Calculated properties

| compound | space group | case | functional | remark | result |
|---|---|---|---|---|---|
| CuTe2Y | P3m1, no. 156 | vacancy on the Cu sublattice | r2SCAN+rVV10 with HSE06 band edges | - | (0/-1) charge transition level above the VBM 0.02 eV; (0/-1) charge transition level below the CBM 1.10 eV |
| AsGaSZn | R3m, no. 160 | antisite S on the As sublattice | r2SCAN with HSE06 band edges | - | (+1/0) charge transition level above the VBM 1.90 eV; (+1/0) charge transition level below the CBM 0.02 eV |
| BaIr2In9 | P6/mmm | (11-20) surface, ending in 2 In over 2 In and BaIr2In3 | DFT (r2SCAN) | - | vacuum work function 4.21 eV |
| Mg2S2SeZn | Cmc21, no. 36 | Li atom occupying a Zn lattice site | DD-RSH-CAM | further charges may be stable | (+1/0) charge transition level above the VBM 0.49 eV; (+1/0) charge transition level below the CBM 4.20 eV; (0/-1) charge transition level above the VBM 1.15 eV; (0/-1) charge transition level below the CBM 3.55 eV |
| wurtzite OZn | - | interstitial Mn atom | hybrid DFT (HSE06) | - | ZPL energy for electron capture by the +3 charge state 2.35 eV; structural relaxation energy after a defect of charge +3 captures an electron 1.39 eV; ⟨ħω⟩ (e⁻ capture, initial q = +3) 63 meV; lower limit on the Huang–Rhys factor for electron capture by a center of charge +3 22.0; classical barrier for electron capture by multiphonon emission at a center of charge +3 0.17 eV; spectral width of the emission at T = 300 K (e⁻ capture, initial q = +3) 0.76 eV |
| EuFMoO4 (010) surface | P21/c, no. 14 | O termination above O, from the bulk band edges | DFT (r2SCAN) | - | electron affinity (EA) 8.10 eV |
| MgO4RhSc (110) surface | Imma, no. 74 | a half layer of Mg termination above 2 O, from the bulk band edges | hybrid DFT (HSE06) | - | electron affinity (EA) 2.41 eV |
| AgCu2S4Ta (001) surface | P-42m, no. 111 | a half layer of Ag termination above 2 S, from the bulk band edges | DFT (r2SCAN) | - | electron affinity (EA) 2.33 eV |